First-principles data

Crystal  Case  Theory  Remark  Result
amorphous Ga-Zn mixed oxide with a molar Ga-to-Zn ratio of 2:1  nearest metal to an H on metal at interstitial H (charge -1)  LAK on r2SCAN geometries  such values missed their lab check; a learned potential made the glass; some sites include a lasting rearrangement of the glass; most sites probably have a lower form  mean absolute ⁶⁷Zn NQCC (C_Q) across 8 sites where that atom is Zn 22.5 MHz; smallest absolute ⁶⁷Zn quadrupole coupling constant C_Q among 8 sites occupied by Zn 12.1 MHz; largest absolute ⁶⁷Zn quadrupole coupling constant C_Q among 8 sites occupied by Zn 57.5 MHz; 1σ variation over 8 Zn sites in the unsigned ⁶⁷Zn NMR quadrupolar coupling C_Q 14.9 MHz; ⁷¹Ga QCC magnitude (C_Q), avg. of 24 sites where the metal is Ga 21.0 MHz; minimum absolute ⁷¹Ga quadrupolar coupling constant C_Q among 24 sites where that atom is Ga 9.6 MHz
amorphous In-Zn oxide (In:Zn = 1:5)  metal with a share of the trapped electrons at an O vacancy holding one H (charge -1; with two electrons trapped on metals)  HSE06 on r2SCAN geometries  such values missed their lab check; a learned potential made the glass; most sites may ionize in a larger cell; some sites include a lasting rearrangement of the glass; most sites are probably less stable than at charge +1  ⟨abs(C_Q)⟩ of ⁶⁷Zn over 13 sites bonded to 3 O 18.4 MHz